DFT results

SiGe (Cm) was studied in PBE, where its E_f equals 0.02 eV per atom. Within PBE+D4, AuAl5S8 (F-43m, cubic) is found to have an E_f of -1.05 eV per atom. Within vdW-DF, CaSrSn2Se6 (Imm2, orthorhombic) (remark: doubtful: it includes the strain energy of another functional's geometry) is found to have an E_f of -0.89 eV per atom. Within PBE, Nb4V2Ge5 (Ibam, orthorhombic) is found to have an E_f of -0.43 eV per atom. ZrZn3 (I4/mmm, tetragonal) was studied in PET-OMAD-S (machine-learned potential), where its E_f equals -0.23 eV per atom. MgGe3Zn2O6 (P3m1, trigonal) was studied in vdW-DF-cx (remark: doubtful: it includes the strain energy of another functional's geometry), where its E_f equals -1.35 eV per atom. WC-type molybdenum mononitride was studied in PBE+D3(BJ), where its E_f equals -0.41 eV per atom. Experimentally, MoN (phase not stated) has a formation enthalpy of -17 kcal/mol. AuAg3Sn4 (C2/m, monoclinic) was studied in r2SCAN (remark: doubtful: it includes the strain energy of another functional's geometry), where its E_f equals 0.03 eV per atom. La3Au4 (R-3, rhombohedral) was studied in r2SCAN, where its E_f equals -0.91 eV per atom. Ge4S2SeTe (Pm) was studied in r²SCAN+rVV10, where its E_f equals -0.19 eV per atom. Within PET-OMAD-S (machine-learned potential), Lu2In3Al3 (Pmm2, orthorhombic) is found to have an E_f of -0.34 eV per atom. TiWRh3Co3 (P-4m2) was studied in PBE, where its E_f equals -0.33 eV per atom.